Calculated properties

| compound | symmetry | system | theory | remark | result |
|---|---|---|---|---|---|
| TaC | Fm-3m, cubic | N bound to the C vacancy, N adjacent to 6 Ta | r²SCAN | - | Bader charge of N -1.78 e; Bader volume of N 11.4 Å³ |
| loss of one Br atom from adsorbed NbBr4 to the surface, forming NbBr3* and Br*, on Si-terminated NbSi2(10-12) | - | - | optB88-vdW//rev-vdW-DF2 | the same calculation in rev-vdW-DF2 missed its lab check | activation barrier from the adsorbed reactant 0.14 eV |
| elementary step CH3NH2* → CH2NH2* + H* at the Al/Ir-terminated (110) surface of IrAl | - | - | harmonic transition-state theory on optB88-vdW//rev-vdW-DF2 | the same calculation in rev-vdW-DF2 missed its lab check on barriers | log10 of the forward rate constant in s⁻¹ (200 °C) 3.9; log10 of the forward rate constant in s⁻¹ (300 °C) 5.4; log10 of the forward rate constant in s⁻¹ (400 °C) 6.4; log10 of the backward rate constant in s⁻¹ (300 °C, per site at unit coverages) 2.9; log10 of the reaction probability per collision from the gas (300 °C) -2.6 |
| amorphous HfO2 with 6.7 OH per 100 Å² of surface | - | reaction [C4H9S]* + Hf(OtBu)4 → OtBu* + [C4H9S]Hf(OtBu)3 (Hf(OtBu)4 = tetrakis(tert-butoxo)hafnium) at a full inhibitor layer of butanethiol (bound by BuSH + OH* → C4H9S* + H2O; 3.3 per nm²), 1.19 nm² surface unit cell, gas-phase pressure of 10 Pa | transition-state theory on ωB97M-V//r²SCAN+rVV10 | not checked against measurements; crowded by its periodic images; from a constrained structure, not a true saddle; one patch of a glass that a learned potential made; the separated products may be too high; with estimated vibrations | log10 of the net rate per site in s⁻¹, ignoring competing reactions (150 °C) -12.8; log10 of the net rate per site in s⁻¹, ignoring competing reactions (250 °C) -11.8; log10 of the net rate per site in s⁻¹, ignoring competing reactions (350 °C) -11.1 |
| elementary step CH3CO* → CH3C* + O* at the Al/Co-terminated (110) surface of CoAl | - | - | harmonic transition-state theory on r²SCAN+rVV10//rev-vdW-DF2 | the same calculation in rev-vdW-DF2 missed its lab check on barriers; the slab's lower magnetic state isn't used | log10 of the forward rate constant in s⁻¹ (200 °C) 7.8; log10 of the forward rate constant in s⁻¹ (300 °C) 8.7; log10 of the forward rate constant in s⁻¹ (400 °C) 9.3; log10 of the backward rate constant in s⁻¹ (300 °C, per site at unit coverages) 0.6 |
| first intermediate in the aqueous cleavage of the Si-Si bond of Si(OH)-Si at a corner of a ten-atom cage cut from silicon and capped with H, as on a (111) face (a cluster model of silicon) by water | - | 3 further explicit waters, in pure water, associative path; at this point: adduct | B3LYP-D4/C-PCM | - | Si-Si distance (bond to the leaving group) 2.860 Å |
| O interstitial in amorphous Ga-Zn-O (Ga:Zn = 5:1) | - | at a site where it rests at charge 0 as a peroxide ion, with O bonded to Ga at 1.90 Å, Ga at 2.23 Å, Zn at 2.36 Å, and O bonded to Ga at 1.96 Å, Ga at 2.08 Å | r²SCAN | a learned potential made the glass; not checked against measurements, and a related check on crystals missed; a single hole may be bound too weakly; one site in one model | transition level below conduction band (0/-1) 1.44 eV; transition level below conduction band (-1/-2) 1.73 eV; transition level above valence band (0/-1) 0.95 eV; transition level above valence band (-1/-2) 0.66 eV |
| aqueous reaction in which the HO2⁻ anion oxidizes the silicon–tin bond of the SiGeSn model cluster SiF3-SnH3 | - | stepwise oxidation mechanism, 3 additional explicit waters, etchant concentration 1 mol/L | ωB97M-V/SMD//B3LYP-D4 | this method missed its lab check | Gibbs energy of the seventh intermediate relative to the separated reactants (adduct, 25 °C) -58.6 kJ/mol; Gibbs energy of the eighth transition state relative to the separated reactants (Sn-O forms, Si-Sn breaks and O-O breaks, 25 °C) -16.5 kJ/mol; Gibbs energy of the product complex relative to the separated reactants (25 °C) -526.4 kJ/mol |
| perovskite LaLuO3 | - | (001) film at +3% biaxial strain, space group P21/m | GGA-PBEsol | not checked against measurements | strain energy relative to the stress-free cell 97.4 meV per formula unit; mean in-plane stress (positive if tensile) 7.1 GPa |
| amorphous InGaZnO4 (cooled at 270 K/ps) | - | In atom (bonded to 6 O; 2.33 Å from the defect) at an O vacancy holding two H (charge +2; as one H on metal and a hydroxyl; the missing O was bonded to 1 In, 1 Ga and 2 Zn; nearest metals Ga at 1.8 Å, Zn at 2.1 Å, In at 2.3 Å, Zn at 2.5 Å and Zn at 3.3 Å) | r²SCAN | not checked against measurements; a learned potential made the glass; without the cell's charged background, about 0.2 eV higher per unit of positive charge; with the core hole its sign may differ | initial-state In 1s binding-energy shift (relative to its element's mean in the defect-free film) 0.40 eV; initial-state In 1s binding-energy shift (relative to the same atom without the defect) 0.18 eV |
| Si-N bond-breaking reaction in wet etching of silicon nitride by aqueous F⁻ (cluster model Si(NH2)F2-NHSiH3) | - | 3 additional explicit water molecules, 1 M etchant, associative pathway, not the lowest path found | ωB97M-V/SMD//B3LYP-D4 | this method missed its lab check; ωB97M-V's Si-N barriers are far below those from measured etch rates | Gibbs energy barrier at 25 °C (largest rise from the reactants or any minimum reached first) 63.0 kJ/mol |
| strontium-doped tetragonal HfO2 (space group P42/nmc) with Sr on 6.25% of its cation sites and compensating vacancies on 3.12% of its O sites | - | zero stress, one Hf30Sr2O62 special quasirandom structure (SQS) | HSE06 on r²SCAN+rVV10 geometries | not checked against measurements; the tetragonal cell is distorted, and is tetragonal only on average | calculated band gap (counting any defect levels) 5.9 eV |
| the reactant complex of the gas-phase protolysis Cu(iPr-amd) + CH3OH → Cu(CH3O) + HiPr-amd | - | singlet; HiPr-amd: N,N'-diisopropylacetamidine, iPr-amd: N,N'-diisopropylacetamidinate | ωB97X-D3(BJ) | - | Cu-N distance (bond that the reaction breaks) 1.90 Å; Cu-N Mayer bond order (bond that the reaction breaks) 0.69; H-O distance (bond that the reaction breaks) 1.08 Å; H-O Mayer bond order (bond that the reaction breaks) 0.73; Cu-O distance (bond that the reaction forms) 1.98 Å; Cu-O Mayer bond order (bond that the reaction forms) 0.43 |
| 4H-SiC | P63mc | Nb on Si's site, 4H polytype, charge +1, on the Si site with 4 C at 1.88 to 1.89 Å, atom: Si with 4 C at 1.87 to 1.90 Å, 3.1 Å from the defect | r²SCAN | - | Bader charge of Si (ground state) 2.73 e; change in the Bader charge of Si (from the perfect crystal) 0.00 e |
| Mo self-adatom on Mo(110) with 25 at.% Sb in the outermost layer | - | - | RPBE | the same calculation in r2SCAN+rVV10 missed its lab check on metal adatoms; the added element's arrangement is assumed | adsorption energy from the free atom (negative if bound) -3.660 eV |
| NiAsSe | P2_13, cubic | r2SCAN-optimized geometry | PBEsol + Boltzmann transport with a constant mean free path | the same calculation in r2SCAN missed its lab check; the mean Hall coefficient's sign depends on the scattering that is assumed | ordinary weak-field Hall coefficient at 295 K (negative if electron-like) 0.969 ×10⁻¹⁰ m³/C |
| clean (0001) facet of Ru | - | reaction RuO4 → RuO3* + O* at a full inhibitor layer of benzotriazole (bound by benzotriazole → C6H5N3*; 1.9 per nm²), less one molecule per cell,, 1.57 nm² surface unit cell, gas-phase pressure of 10 Pa | transition-state theory on optB88-vdW//r²SCAN+rVV10 | not checked against measurements; from a constrained structure, not a true saddle; its electronic state is in doubt; with estimated vibrations | log10 of the net rate per site in s⁻¹, ignoring competing reactions (150 °C) 4.3; log10 of the net rate per site in s⁻¹, ignoring competing reactions (250 °C) 4.2; log10 of the net rate per site in s⁻¹, ignoring competing reactions (350 °C) 4.1 |
| 4-layer stack of BN in Ab Bc Cb Ac stacking | - | registry given bottom first, anions in caps | LDA | not checked against measurements | mean electrostatic potential at layer 2's atoms minus layer 1's (from the bottom) 161.1 mV; mean electrostatic potential at layer 3's atoms minus layer 2's (from the bottom) 0.0 mV; mean electrostatic potential at layer 4's atoms minus layer 3's (from the bottom) -161.1 mV |
| gaseous MgClBr⁻ | - | doublet, anion of: bromochloromagnesium | ωB97X-D3(BJ) | - | Mg-Cl distance 2.298 Å; Mg-Br distance 2.466 Å; Br-Mg-Cl angle 117 degrees |
| thermal ALD of Rh on Rh(111) from [RhCl(CO)2]2, then N2H4 | - | doses: 10 Pa for 2 s then 100 Pa for 10 s, with 5 s purges | a mean-field microkinetic model on optB88-vdW//rev-vdW-DF2 (worse than guessing on published processes) | this model missed its lab check; the model has no sink for the precursor's carbon, so any that stays limits growth; near this end, growth may be false, as it's under a layer whose volatility is assumed | lowest temperature of the ALD window (scanned from 50 to 400 °C) 175 °C |
| polar o-ZrO2 with 3.12% of the cations replaced by Ca and 1.56% of the O sites left vacant as compensation | - | coherent with the (111) plane of the polar phase at +3% biaxial strain, in its own most stable orientation, one SQS supercell (Zr31CaO63) | LDA | not checked against measurements | energy relative to the polar Pca21 film 0.0 meV per formula unit |
| loss of one I atom from adsorbed TaI5 to the surface, forming TaI4* and I*, on Si-terminated TaSi2(10-12) | - | - | harmonic transition-state theory on rev-vdW-DF2 | this method missed its lab check on barriers; the surface itself rearranges; the saddle has no imaginary mode on a rigid slab; the saddle is mainly another motion than the bond's breaking; further bonds break past the saddle | log10 of the backward rate constant in s⁻¹ (300 °C, per site at unit coverages) -0.4 |
| unsupported (001) nanosheet comprising 2 cationic layers of orthorhombic Pca21-Hf0.5Zr0.5O2 | - | [001] polar axis, Hf and Zr on alternating atomic planes, H2O adsorbed on both surfaces at 2 per 26 Å² each | PBEsol on r²SCAN+rVV10 geometries | not checked against measurements | energy of the crystal that it was cut from relative to the bulk monoclinic (P21/c) phase 55.8 meV per cation |
| CF3 adsorbed at the fluorinated (0001) face of α-Al2O3, 15.3 bridging F per square nanometre | - | associative (non-dissociative) adsorption at 0.73 nm⁻² | RPBE-D3//r²SCAN+rVV10 | not checked against measurements | adsorption energy (negative if bound) -0.12 eV |
| gas-phase ligand exchange RhCp(CO)2 + AlCl3 → RhCl(CO)2 + AlCpCl2 | - | - | transition-state theory with Eckart tunneling on PBE0-D3(BJ)//ωB97X-D3(BJ) | not checked against measurements; in ωB97M-V at 300 °C it's limited by the products' separation, so only an upper bound | log10 of the rate constant in cm³ molecule⁻¹ s⁻¹ (100 °C, high-pressure limit) -28.2; log10 of the rate constant in cm³ molecule⁻¹ s⁻¹ (200 °C, high-pressure limit) -23.9; log10 of the rate constant in cm³ molecule⁻¹ s⁻¹ (300 °C, high-pressure limit) -21.2; log10 of the rate constant in cm³ molecule⁻¹ s⁻¹ (400 °C, high-pressure limit) -19.2 |
| Y3Ag3Ga8 | Immm, orthorhombic | structure optimized with r2SCAN, axes chosen so that c > b > a | HSE | - | ballistic conductance per area (across the (111) plane) 0.234 ×10¹⁵ S/m² |
| isolated system of one neutral neon atom and one neutral platinum atom | - | lowest state found, referenced to the free atoms | scalar-relativistic MP2 | not checked against measurements | interaction energy (0.3 Å apart) 4774.9 eV; interaction energy (0.35 Å apart) 3194.2 eV; interaction energy (0.4 Å apart) 2225.6 eV; interaction energy (0.45 Å apart) 1594.5 eV; interaction energy (0.5 Å apart) 1159.5 eV; interaction energy (0.6 Å apart) 634.1 eV |
| amorphous In-Ga-Zn oxide (In:Ga:Zn = 4:2:3) | - | In atom (bonded to 5 O at 2.08 to 2.17 Å), defect-free, quenched sample 2 | LAK on r²SCAN geometries | such values missed their lab check, which had only other elements; a learned potential made the glass | quadrupole coupling C_Q of ¹¹⁵In 273 MHz |
| aqueous reaction H2O + [PH(O)2(OPH(O)2)]²⁻ → [PH(O)2(OH)]⁻ + [PH(O)2(OH)]⁻ | - | 1 mol dm⁻³ in pure water, undissociated forms, no explicit solvent | ωB97M-V/C-PCM//B3LYP-D4 | checked against only a few measurements; continuum solvation is poor at so high a charge | Gibbs energy of reaction at 25 °C -14.8 kJ/mol |
| the third transition state in the aqueous cleavage of the Si-O bond of Si(OH)F2-OSiH3 (a cluster model of SiO2) by NH2OH (by its O) | - | 3 further explicit waters, etchant at 1 mol/L, associative path; at this point: 3 H transfers | ωB97M-V/SMD//B3LYP-D4 | - | Si-O Wiberg bond order (bond to the leaving group) 0.50; intrinsic atomic orbital charge on the central Si 1.87 e; intrinsic atomic orbital charge on the leaving O -0.98 e |
| gas-phase dissociative electron attachment e⁻ + HfH(iPr)3 → HfH(iPr)2⁻ + iPr | - | - | B2GP-PLYP-D3(BJ)//ωB97X-D3(BJ) | not checked against measurements | thermochemical threshold energy at 0 K 2.79 eV |
| the gas-phase dissociation Mo(NMe2) → Mo + NMe2 | - | - | PBE0-D3(BJ)//ωB97X-D3(BJ) | not checked against measurements | bond dissociation energy at 0 K 2.11 eV |